DFT results

## AlRbF4(101) surface (space group P4/mbm), outermost layer a half layer of F, subsurface a half layer of F, RbAl, 2 F, 2 F and RbAl, from the bulk band edges
r²SCAN results
ionization potential: 9.06 eV

## BaSn(PO4)2 (space group C2/m), Sb on Sn's site
r²SCAN with HSE06 band edges results
emission width at 300 K (hole capture at charge -1): 0.83 eV

## InAl3P4 (space group P-43m), interstitial H
DD-RSH-CAM results
transition level above valence band (+1/-1): 1.53 eV
transition level below conduction band (+1/-1): 1.03 eV

## V3ZnO8 (space group Iba2), neutral Va_Zn, μ_Zn at the Zn-rich limit
r²SCAN+U results
formation energy: 3.79 eV

## Cr3Sc2Si4(110) surface (space group P4_12_12), outermost layer Sc4CrSi4, subsurface 2 Si
r²SCAN results
moment within spheres of topmost atoms (Cr): 3.13 μB

## FeCo0.733Si0.267 (space group Pm-3m), random-alloy phase
r²SCAN results
mean sizes of spin moments in atomic spheres (Fe): 2.73 μB
mean sizes of spin moments in atomic spheres (Co): 2.02 μB
mean sizes of spin moments in atomic spheres (Si): 0.07 μB

## ordered AlSb0.5As0.5 (space group P-4m2), As_Sb + Sb_As antisite pair, charge: 0
r²SCAN+rVV10 results
energy to exchange two nearby atoms: -0.17 eV

## Ta2La3N6(101) surface (space group I4/mmm), outermost layer a half layer of La, subsurface N, La and N
r²SCAN results
outer atoms move out from slab middle (La): -0.16 Å

## PrV2Al20 (space group Fd-3m), neutral V vacancy, V-rich
r²SCAN results
unrelaxed formation energy: 2.27 eV
change of net moment without 4f moments: 0.0 μB

## CaLi2GeO4 (space group I-42m), Va_Li
HSE results
remark: further charges may be stable
transition level above valence band (+1/0): 0.61 eV
transition level below conduction band (+1/0): 5.57 eV
transition level above valence band (0/-1): 0.83 eV
transition level below conduction band (0/-1): 5.35 eV

## Sn2Zn2As3P (space group C2), small electron polaron
r²SCAN+rVV10 results
remark: no self-trapped carrier was found
trapping energy: 0.00 eV

## 4H-SiC, Cr_C, Wyckoff site 2a, (x, y, z) = (0, 0, 0.19), atomic chemical potentials minimizing the defect formation energy
r²SCAN with HSE06 band edges results
remark: further charges may be stable
formation energy with Fermi level at valence band top (charge +3): 3.64 eV
formation energy with Fermi level at valence band top (charge +2): 3.93 eV
formation energy with Fermi level at valence band top (charge +1): 4.66 eV
formation energy with Fermi level at valence band top (charge 0): 6.80 eV
formation energy with Fermi level at valence band top (charge -1): 9.70 eV
formation energy with Fermi level at valence band top (charge -2): 13.15 eV

## Sb4SiTe7 (space group P-3m1), neutral Va_Te, 2c position, (x, y, z) = (0, 0, 0.22), tellurium-rich environment
r²SCAN+rVV10 results
change of net moment: 0.0 μB

## Ga3Fe(100) surface (space group P4_2/mnm), outermost layer 2 Ga, subsurface FeGa2 and, on the other side, outermost layer FeGa2, subsurface FeGa2
r²SCAN results
mean surface energy: 1.64 J/m²
mean tensile surface stress averaged over directions: 1.7 N/m

## K2HgCl4·H2O(001) surface (space group Pbam), outermost layer HgO, subsurface 2 Cl, from the bulk band edges
r²SCAN results
electron affinity: 4.47 eV

## tetragonal FeSi2, dilute B_Si
r²SCAN results
remark: with a chemical potential of -0.09 eV for the replaced atom
heat of solution from its element: 1.01 eV